When Zr2N2Po [P21/m] (temperature: 300) is calculated with scattering in proportion to the density of states in r2SCAN with spin-orbit coupling, the undoped Seebeck coefficient at 300 K (scattering rate proportional to the DOS) is 404 μV K⁻¹.